Simulation summary

Crystal & Symmetry & Case & Theory & Harmonic mean of the directional hole effective masses [m0] & Strain energy per atom [meV atom⁻¹] & Half-trace of the in-plane stress tensor (compression negative) [GPa] \\
\hline
K2HF & P4/mmm & +3% biaxial strain in the (110) plane, other dimensions held & DFT (PBEsol) & 1.279 & 5.776 & 1.421 \\